| Crystal | Space group | System | Functional | Remark | Result |
|---|---|---|---|---|---|
| Ge2SnSiO8 | P1 | - | PBEsol | - | calculated density 3.392 g/cm3; average nearest-neighbor distance 1.716 Å; a 5.173 Å; lattice parameter b 5.215 Å; c-axis length 8.751 Å; avg. distance from Si to its 4 NNs 1.632 Å |
| SnGeSi4 | Cm | - | HSE06 | - | calculated E_g^dir 1.244 eV |
| Zn2SSe | Cm | neutral missing Zn atom (site 1 of 6), 36-atom cell, from the pure elements | PBE+rVV10L | doubtful: it includes the strain energy of another functional's geometry | formation energy 2.96 eV |
| KVSe2 | C2/c | (001) surface, 10.4 Å film | PBEsol | - | density of states within about 0.2 eV of the Fermi energy 0.863 states/eV per atom |